First-principles data

Pt₂GeSi (Pm)
functional: DFT-r2SCAN
mean density of states in a window of roughly ±0.4 eV centred on EF: 0.247 states/eV per atom

WC-type NbN, Vac_N (q = 0) defect, 36-atom simulation cell
functional: PBE+rVV10L
remark: doubtful
mean density of states in a window of roughly ±0.4 eV centred on EF: 0.227 states/eV per atom

Ni₂ZnGe (Fm3̄m)
functional: DFT-r2SCAN
mean density of states in a window of roughly ±0.4 eV centred on EF: 0.480 states/eV per atom

W₃Mo₂N₅ (Cm), Bᵢ (q = 0) defect, 30-atom simulation cell
functional: r2SCAN+rVV10
mean density of states in a window of roughly ±0.4 eV centred on EF: 0.386 states/eV per atom

Ti₂IrPdSi₄ (Pm)
functional: DFT-PBE
mean density of states in a window of roughly ±0.4 eV centred on EF: 0.466 states/eV per atom

Si₇C (R3), Al_C defect, 1 out of 4
functional: DFT-PBE
mean density of states in a window of roughly ±0.4 eV centred on EF: 0.186 states/eV per atom

TiTaC₂ (R3̄m), Cl_C defect, 1 out of 14
functional: SCAN
mean density of states in a window of roughly ±0.4 eV centred on EF: 0.275 states/eV per atom

InGaAsSb (R3m)
functional: DFT-PBEsol
mean density of states in a window of roughly ±0.4 eV centred on EF: 0.118 states/eV per atom